DFT results

According to r2SCAN ΔSCF, an In atom (with a share of the trapped electrons; neighbours O at 2.17, 2.18, 2.18 and 2.24 Å; nearest metal Ga at 2.62 Å; 3.84 Å from the defect) at interstitial H (charge -1; as a hydroxyl; nearest metals Ga at 2.6 Å, Ga at 2.7 Å, Zn at 2.8 Å, In at 2.9 Å and In at 3.0 Å) in InGaZnO4 (amorphous, low density, 5.53 g/cm³) (remark: not checked against measurements; a learned potential made the glass; metals trap two of the electrons, and in HSE06 such forms are almost never as stable as charge +1; includes a lasting rearrangement of the glass; without the cell's charged background, about 0.2 eV higher per unit of positive charge) has an In 3d core-level binding energy shift relative to the In average in the defect-free film of -0.38 eV.

At the r2SCAN ΔSCF level, an In atom (with a share of the trapped electrons; neighbours O at 2.15, 2.15 and 2.15 Å; nearest metal Ga at 2.67 Å; 2.5 Å from the defect) at interstitial H (charge -1; as a hydroxyl; nearest metals Ga at 2.4 Å, In at 2.5 Å, Ga at 3.0 Å, In at 3.3 Å and Ga at 3.3 Å) in amorphous In-Ga-Zn oxide (In:Ga:Zn = 1:2:1) (remark: not checked against measurements; a learned potential made the glass; metals trap two of the electrons, and in HSE06 such forms are almost never as stable as charge +1; includes a lasting rearrangement of the glass; without the cell's charged background, about 0.2 eV higher per unit of positive charge) shows an In 3d core-level binding energy shift relative to the In average in the defect-free film of -0.06 eV.

At the r2SCAN ΔSCF level, an In atom (with a share of the trapped electrons; neighbours O at 2.08, 2.09, 2.16 and 2.20 Å; nearest metal In at 2.93 Å; 2.3 Å from the defect) at an O vacancy (charge 0; the missing O was bonded to 2 In and 1 Ga; nearest metals In at 1.8 Å, In at 2.3 Å, Ga at 3.0 Å, Ga at 3.1 Å and Ga at 3.3 Å) in amorphous In-Ga-O with In:Ga = 1:1 (remark: not checked against measurements; a learned potential made the glass) shows an In 3d core-level binding energy shift relative to the In average in the defect-free film of -0.03 eV.

According to r2SCAN ΔSCF, an In atom (with a share of the trapped electrons; neighbours O at 2.13, 2.16 and 2.19 Å; nearest metal In at 3.18 Å; 2.95 Å from the defect) at interstitial H (charge -1; as a hydroxyl; nearest metals In at 2.9 Å, In at 2.9 Å, In at 2.9 Å, In at 3.0 Å and In at 3.0 Å) in amorphous In2O3 (remark: not checked against measurements; a learned potential made the glass; it may ionize in a larger cell; metals trap two of the electrons, and in HSE06 such forms are almost never as stable as charge +1; includes a lasting rearrangement of the glass; without the cell's charged background, about 0.2 eV higher per unit of positive charge) has an In 3d core-level binding energy shift relative to the In average in the defect-free film of -0.56 eV.

According to HSE06 ΔSCF on r2SCAN geometries, an In atom (with a share of the trapped electrons; neighbours O at 2.16, 2.18, 2.24 and 2.43 Å; nearest metal Zn at 2.60 Å; 5.08 Å from the defect) at interstitial H (charge -1; as a hydroxyl; nearest metals Zn at 2.4 Å, Ga at 2.4 Å, Zn at 2.6 Å, Ga at 2.9 Å and Zn at 3.2 Å) in non-crystalline In–Ga–Zn oxide with [In]:[Ga]:[Zn] = 1:3:6 (remark: not checked against measurements; a learned potential made the glass; it may ionize in a larger cell; metals trap two of the electrons, and in HSE06 such forms are almost never as stable as charge +1; without the cell's charged background, about 0.2 eV higher per unit of positive charge) has an In 3d core-level binding energy shift relative to the In average in the defect-free film of -0.75 eV.

At the LAK ΔSCF on r2SCAN geometries level, an In atom (neighbours O at 2.14, 2.19, 2.19, 2.21 and 2.28 Å; H at 1.82 Å; nearest metal Ga at 3.12 Å; 1.82 Å from the defect) at interstitial H (charge -1; as H on metal; nearest metals In at 1.8 Å, In at 2.1 Å, In at 2.9 Å, In at 2.9 Å and In at 3.2 Å) in non-crystalline In–Ga–Zn oxide with [In]:[Ga]:[Zn] = 10:1:1 (remark: not checked against measurements; a learned potential made the glass; usually not the lowest form at this charge; without the cell's charged background, about 0.2 eV higher per unit of positive charge) shows an In 3d core-level binding energy shift relative to the In average in the defect-free film of -0.16 eV.

At the r2SCAN ΔSCF level, an In atom (with a share of the trapped electrons; neighbours O at 2.10, 2.27 and 2.53 Å; nearest metal Zn at 2.60 Å; 3.08 Å from the defect) at interstitial H (charge -1; as a hydroxyl; nearest metals In at 2.6 Å, In at 2.6 Å, Ga at 2.6 Å, In at 3.0 Å and In at 3.1 Å) in amorphous In-Ga-Zn oxide (In:Ga:Zn = 2:1:1) (remark: not checked against measurements; a learned potential made the glass; it may ionize in a larger cell; metals trap two of the electrons, and in HSE06 such forms are almost never as stable as charge +1; includes a lasting rearrangement of the glass; without the cell's charged background, about 0.2 eV higher per unit of positive charge) shows an In 3d core-level binding energy shift relative to the In average in the defect-free film of -0.49 eV.

At the HSE06 ΔSCF on r2SCAN geometries level, an In atom (with a share of the trapped electrons; neighbours O at 2.13, 2.16, 2.18 and 2.23 Å; nearest metal Zn at 3.03 Å; 1.96 Å from the defect) at an O vacancy (charge 0; the missing O was bonded to 3 In and 1 Zn; nearest metals Zn at 1.9 Å, In at 2.0 Å, In at 2.1 Å, In at 2.3 Å and In at 3.7 Å) in amorphous In-Ga-Zn oxide (In:Ga:Zn = 4:1:1) (remark: not checked against measurements; a learned potential made the glass; it may ionize in a larger cell) shows an In 3d core-level binding energy shift relative to the In average in the defect-free film of -0.62 eV.

According to r2SCAN ΔSCF, an In atom (neighbours O at 2.15, 2.18, 2.23, 2.24, 2.27 and 2.36 Å; nearest metal Ga at 3.22 Å; 2.99 Å from the defect) at interstitial H (charge +1; as a hydroxyl; nearest metals In at 2.6 Å, In at 2.7 Å, In at 2.8 Å, In at 2.9 Å and In at 3.0 Å) in amorphous In-Ga-O with In:Ga = 3:1 (remark: not checked against measurements; a learned potential made the glass; includes a lasting rearrangement of the glass; without the cell's charged background, about 0.2 eV higher per unit of positive charge) has an In 3d core-level binding energy shift relative to the In average in the defect-free film of 0.54 eV.

At the HSE06 ΔSCF on r2SCAN geometries level, an In atom (with a share of the trapped electrons; neighbours O at 2.12, 2.13, 2.14 and 2.19 Å; nearest metal In at 3.02 Å; 1.69 Å from the defect) at an O vacancy (charge 0; the missing O was bonded to 4 In; nearest metals In at 1.7 Å, In at 1.9 Å, In at 2.1 Å, In at 2.6 Å and Zn at 3.2 Å) in amorphous In-Ga-Zn oxide (In:Ga:Zn = 5:1:3) (remark: not checked against measurements; a learned potential made the glass; it may ionize in a larger cell) shows an In 3d core-level binding energy shift relative to the In average in the defect-free film of -0.49 eV.

At the LAK ΔSCF on r2SCAN geometries level, an In atom (with a share of the trapped electrons; neighbours O at 2.10, 2.12, 2.13, 2.28 and 2.44 Å; nearest metal In at 3.20 Å; 2.17 Å from the defect) at an O vacancy (charge 0; the missing O was bonded to 2 In and 2 Zn; nearest metals In at 1.8 Å, In at 2.2 Å, Zn at 2.4 Å, Zn at 3.0 Å and Zn at 3.4 Å) in non-crystalline In–Ga–Zn oxide with [In]:[Ga]:[Zn] = 1:1:4 (remark: not checked against measurements; a learned potential made the glass; it may ionize in a larger cell) shows an In 3d core-level binding energy shift relative to the In average in the defect-free film of -0.41 eV.

According to HSE06 ΔSCF, an In atom (bonded to 5 O at 2.06 to 2.33 Å; 2.2 Å from the defect's centre; 1.1 Å into the amorphous In3GaZn2O8 from the interface) at an O vacancy with added 2 H (charge +4; 0.3 Å into the amorphous In3GaZn2O8 from the interface) in a stack of a-Al2O3-coated a-In3GaZn2O8 (remark: atoms' shifts narrowly missed their lab check; one small model of the interface; includes a wider rearrangement of the stack; the passivant doesn't stay bonded at the defect; a lower structure may be missing) has a ΔE_B(In 3d) referenced to the average line position inside the a-In3GaZn2O8 layer without the defect of 0.76 eV.

At the HSE06 ΔSCF on r2SCAN geometries level, the H_i-In_Si complex in silicon (charge 0, atom: In with 1 H at 1.88 Å and 3 Si at 2.48 to 2.51 Å, part of the defect) (remark: such values missed their lab check, which had only other elements; one k-point can split like atoms by about 0.3 eV) shows an In 3d BE shift referenced to the indium-on-silicon defect with charge -1 of 0.99 eV.

At the PBEsol ΔSCF on HSE06 geometries level, an In atom (bonded to 5 O at 2.07 to 2.29 Å; 4.8 Å into the amorphous InGaZn4O7 from the interface) in a stack of a-HfO2-coated a-InGaZn4O7 (remark: atoms' shifts narrowly missed their lab check; one small model of the interface) shows an In 3d core-electron binding energy shift (ΔCEBE), with the a-InGaZn4O7 interior average set to zero of 0.18 eV, an In 3d binding-energy shift in the initial-state approximation, referenced to the mean line inside the amorphous InGaZn4O7 layer of 0.21 eV and an electronic relaxation contribution to the In 3d BE shift from the average over interior indium atoms of the amorphous InGaZn4O7 of -0.03 eV.

At the LAK ΔSCF on r2SCAN geometries level, an In atom (with a share of the trapped electrons; neighbours O at 2.09, 2.12 and 2.19 Å; nearest metal Ga at 2.48 Å; 2.64 Å from the defect) at interstitial H (charge -1; as a hydroxyl; nearest metals Ga at 2.3 Å, Ga at 2.4 Å, In at 2.6 Å, Ga at 2.8 Å and Ga at 3.0 Å) in amorphous In-Ga-O with In:Ga = 1:5 (remark: not checked against measurements; a learned potential made the glass; metals trap two of the electrons, and in HSE06 such forms are almost never as stable as charge +1; without the cell's charged background, about 0.2 eV higher per unit of positive charge) shows an In 3d core-level binding energy shift relative to the In average in the defect-free film of -0.27 eV.

At the HSE06 ΔSCF on r2SCAN geometries level, a metal with a share of the trapped electrons at interstitial H (charge -1; with two electrons trapped on metals) in amorphous In-Zn-O with In:Zn = 1:1 (remark: not checked against measurements; a learned potential made the glass; without the cell's charged background, about 0.2 eV higher per unit of positive charge; most sites may ionize in a larger cell; some sites aren't minima in HSE06; most sites include a lasting rearrangement of the glass; most sites are probably less stable than at charge +1) shows a ΔE_B(In 3d) relative to the In average in the defect-free film (mean of 21 sites where the atom is In) of -0.39 eV, a ΔE_B(In 3d) relative to the In average in the defect-free film (minimum of 21 In sites) of -1.05 eV, a highest In 3d core-level shift among 21 In sites, relative to the mean In 3d binding energy of the defect-free film of -0.06 eV, a mean shift in In 3d core-electron binding energy (ΔCEBE) across the 6 sites whose first coordination shell is 3 O, measured from the In average in the defect-free film of -0.30 eV, a mean shift in In 3d core-electron binding energy (ΔCEBE) across the 10 sites whose first coordination shell is 4 O, measured from the In average in the defect-free film of -0.42 eV and a mean shift in In 3d core-electron binding energy (ΔCEBE) across the 5 sites whose first coordination shell is 5 O, measured from the In average in the defect-free film of -0.42 eV.

According to LAK ΔSCF on r2SCAN geometries, an In atom (with a share of the trapped electrons; neighbours O at 2.15, 2.17, 2.18, 2.22 and 2.29 Å; nearest metal In at 2.94 Å; 1.89 Å from the defect) at an O vacancy holding one H (charge -1; as H on metal; the missing O was bonded to 2 In and 2 Zn; nearest metals In at 1.6 Å, In at 1.9 Å, In at 2.5 Å, Zn at 2.5 Å and Zn at 2.8 Å) in non-crystalline In–Ga–Zn oxide with [In]:[Ga]:[Zn] = 5:1:6 (remark: not checked against measurements; a learned potential made the glass; it may ionize in a larger cell; metals trap two of the electrons, and in HSE06 such forms are almost never as stable as charge +1; includes a lasting rearrangement of the glass; without the cell's charged background, about 0.2 eV higher per unit of positive charge) has an In 3d core-level binding energy shift relative to the In average in the defect-free film of -0.57 eV.

According to HSE06 ΔSCF on r2SCAN geometries, an In atom (neighbours O at 2.01, 2.06, 2.12, 2.25 and 2.29 Å; nearest metal Zn at 3.02 Å; 2.56 Å from the defect) at interstitial H (charge +1; as a hydroxyl; nearest metals Zn at 2.3 Å, In at 2.6 Å, In at 2.7 Å, In at 2.8 Å and In at 2.8 Å) in amorphous In-Zn-O with In:Zn = 2:1 (remark: not checked against measurements; a learned potential made the glass; without the cell's charged background, about 0.2 eV higher per unit of positive charge) has an In 3d core-level binding energy shift relative to the In average in the defect-free film of 0.02 eV.

According to r2SCAN ΔSCF, an In atom (neighbours O at 2.05, 2.14 and 2.15 Å; H at 1.80 and 2.18 Å; nearest metal Zn at 3.25 Å; 1.8 Å from the defect) at an O vacancy holding two H (charge 0; as two H on metals; the missing O was bonded to 2 In and 1 Ga; nearest metals In at 1.8 Å, Ga at 2.1 Å, In at 2.4 Å, Ga at 3.1 Å and Zn at 3.4 Å) in amorphous In-Ga-Zn oxide (In:Ga:Zn = 3:1:2) (remark: not checked against measurements; a learned potential made the glass; includes a lasting rearrangement of the glass) has an In 3d core-level binding energy shift relative to the In average in the defect-free film of 0.14 eV.

According to r2SCAN ΔSCF, an In atom (with a share of the trapped electrons; neighbours O at 2.17, 2.19, 2.22 and 2.29 Å; nearest metal In at 2.97 Å; 3.59 Å from the defect) at interstitial H (charge -1; as a hydroxyl; nearest metals In at 2.4 Å, In at 2.6 Å, In at 2.7 Å, In at 2.8 Å and Ga at 3.1 Å) in amorphous In-Ga oxide (In:Ga = 2:1) (remark: not checked against measurements; a learned potential made the glass; metals trap two of the electrons, and in HSE06 such forms are almost never as stable as charge +1; without the cell's charged background, about 0.2 eV higher per unit of positive charge) has an In 3d core-level binding energy shift relative to the In average in the defect-free film of -0.34 eV.

According to HSE06 ΔSCF, an In atom (bonded to 5 O at 2.04 to 2.23 Å; 2.4 Å from the defect's centre; 2.5 Å into the amorphous In3GaZn2O8 from the interface) at an O vacancy (charge +2; 1.6 Å into the amorphous In3GaZn2O8 from the interface) in a stack of a-HfO2-coated a-In3GaZn2O8 (remark: atoms' shifts narrowly missed their lab check; one small model of the interface; includes a wider rearrangement of the stack) has a ΔE_B(In 3d) referenced to the average line position inside the a-In3GaZn2O8 layer without the defect of 0.53 eV.

According to HSE06 ΔSCF on r2SCAN geometries, an In atom (neighbours O at 2.09, 2.14, 2.16, 2.16, 2.29 and 2.33 Å; nearest metal Zn at 2.99 Å) in non-crystalline In–Ga–Zn oxide with [In]:[Ga]:[Zn] = 4:2:3 (quenched, defect-free, sample ID 3) (remark: not checked against measurements; a learned potential made the glass) has an In 3d core-level binding energy shift relative to the In average in the defect-free film of -0.43 eV.

At the HSE06 ΔSCF level, an In atom (bonded to 5 O at 2.04 to 2.22 Å; 0.2 Å into the amorphous SiO2 from the interface) in a stack of amorphous InGaZnO4 capped with amorphous SiO2 (model no. 2) (remark: atoms' shifts narrowly missed their lab check; one small model of the interface; includes this model's interface dipole) shows an In 3d core-electron binding energy shift (ΔCEBE), with the a-InGaZnO4 interior average set to zero of 1.09 eV.

According to HSE06 ΔSCF on r2SCAN geometries, an In atom (with a share of the trapped electrons; neighbours O at 2.15, 2.17, 2.19 and 2.30 Å; nearest metal In at 2.91 Å; 2.95 Å from the defect) at interstitial H (charge -1; as a hydroxyl; nearest metals Zn at 2.5 Å, Ga at 2.5 Å, In at 2.8 Å, Zn at 2.8 Å and In at 3.0 Å) in non-crystalline In–Ga–Zn oxide with [In]:[Ga]:[Zn] = 2:2:1 (remark: not checked against measurements; a learned potential made the glass; metals trap two of the electrons, and in HSE06 such forms are almost never as stable as charge +1; without the cell's charged background, about 0.2 eV higher per unit of positive charge) has an In 3d core-level binding energy shift relative to the In average in the defect-free film of -0.19 eV.